PBEsol predicts that Sn₃GeO₈ (#121) has a formation enthalpy of -1.62 eV atom⁻¹.
r2SCAN gives PbSrPt₂O₆ (#187) a formation enthalpy of -1.20 eV atom⁻¹.
SCAN predicts that PbSi3Ge4 (P-4m2) (remark: doubtful: it includes the strain energy of another functional's geometry) has a formation enthalpy of 0.14 eV atom⁻¹.
PBE gives Sb2OSeTe (R3m) (remark: doubtful: it includes the strain energy of another functional's geometry) a formation enthalpy of -0.29 eV atom⁻¹.
LDA gives RhCuAl (#69) (remark: doubtful: it includes the strain energy of another functional's geometry) a formation enthalpy of -0.16 eV atom⁻¹.
PBE+D3(BJ) gives NaI₃ (#139) a formation enthalpy of -0.86 eV atom⁻¹.
LAK gives Ag3CdNiSe4 (P-43m) (spins ferromagnetic) a formation enthalpy of -0.16 eV atom⁻¹.
PBEsol gives SbNb₂PO₁₀ (#6) (remark: doubtful: it includes the strain energy of another functional's geometry) a formation enthalpy of -1.94 eV atom⁻¹.
PBEsol predicts that MnHg₂Ga₂ (#69) (remark: not the ground state) has a formation enthalpy of 0.02 eV atom⁻¹.
LAK predicts that MgAu₃ (#65) (remark: doubtful: it includes the strain energy of another functional's geometry) has a formation enthalpy of -0.28 eV atom⁻¹.
PBEsol predicts that MgHgAl4O8 (F-43m) has a formation enthalpy of -2.62 eV atom⁻¹.
PET-OMAD-S+D3(BJ) (machine-learned potential) predicts that SrSc₂Si₂ (#99) has a formation enthalpy of -0.26 eV atom⁻¹.
PBE+U predicts that CaNiMn₃O₈ (#166) has a formation enthalpy of -2.05 eV atom⁻¹.
PBEsol gives NaLi2F3 (P2/m) a formation enthalpy of -2.81 eV atom⁻¹.
PBE+U gives CuNiGe2O6 (C2/c) a formation enthalpy of -1.65 eV atom⁻¹.
r2SCAN gives AuGaS₂ (#156) (remark: doubtful: it includes the strain energy of another functional's geometry) a formation enthalpy of -0.31 eV atom⁻¹.
PBE+D3(BJ) predicts that Mo₄SSe₇ (#6) has a formation enthalpy of -0.72 eV atom⁻¹.
SCAN predicts that PbAl2ZrO6 (P4/mmm) has a formation enthalpy of -2.87 eV atom⁻¹.
PET-MAD-S 1.6 (machine-learned potential) predicts that HgCdS₂ (#123) has a formation enthalpy of -0.42 eV atom⁻¹.
revTPSS gives CoCuSi₂ (#31) (remark: doubtful: it includes the strain energy of another functional's geometry) a formation enthalpy of -0.26 eV atom⁻¹.
LDA predicts that HfSi₄C₄Sn (#160) (remark: doubtful: it includes the strain energy of another functional's geometry) has a formation enthalpy of -0.05 eV atom⁻¹.
PBE gives Rb₄TiSe₄ (#215) (remark: doubtful: it includes the strain energy of another functional's geometry) a formation enthalpy of -1.18 eV atom⁻¹.
PET-OMAD-S (machine-learned potential) gives In₆GaSb (#187) a formation enthalpy of 0.04 eV atom⁻¹.
r2SCAN predicts that PbSi₄C₅ (#160) (remark: doubtful: it includes the strain energy of another functional's geometry) has a formation enthalpy of 0.18 eV atom⁻¹.
PET-OMat-S (machine-learned potential) gives PdP₂ (#15) a formation enthalpy of -0.45 eV atom⁻¹.
r2SCAN gives Pb₅SSe₄ (#71) a formation enthalpy of -0.68 eV atom⁻¹.
PBEsol gives Ta₂V₂TiC₅ (#139) a formation enthalpy of -0.62 eV atom⁻¹.
LDA gives LiNiSn₂ (#164) (remark: doubtful: it includes the strain energy of another functional's geometry) a formation enthalpy of -0.26 eV atom⁻¹.
r2SCAN gives InGaAs₂ (#166) (remark: doubtful: it includes the strain energy of another functional's geometry) a formation enthalpy of -0.08 eV atom⁻¹.
PBE+D3 gives LiBiSe₂ (#99) (remark: doubtful: it includes the strain energy of another functional's geometry) a formation enthalpy of -0.68 eV atom⁻¹.
SCAN gives PbCrSi (#5) (remark: doubtful: it includes the strain energy of another functional's geometry) a formation enthalpy of 0.28 eV atom⁻¹.
LDA gives WSTe (#187) (remark: doubtful: it includes the strain energy of another functional's geometry) a formation enthalpy of -0.47 eV atom⁻¹.